First-principles data

Q: What does GGA-PBEsol give for rhombohedral CdHgZn$_{3}$S$_{5}$ [R3m] (remark: doubtful)?
A: The ε(0) is 11.